DFT results

HSE06 gives an As dangling bond (backed by one As, one Ga and one In) with S in place of the As near the interface of Al2O3 on As-terminated In0.5Ga0.5As(001) (in the In₀.₅Ga₀.₅As, 0.9 Å away from interface 1 with Al₂O₃, top (001) face, arsenic termination) (remark: one site in one model) a net spin moment (charge state -1) of 1 μB, a length of the S atom's shortest bond, to Ga (charge state -1) of 2.289 Å, an intrinsic atomic orbital (IAO) charge of the S atom (charge state -1) of -0.43 e and a largest Hirshfeld spin of one atom, on As (charge state -1) of 0.67 μB.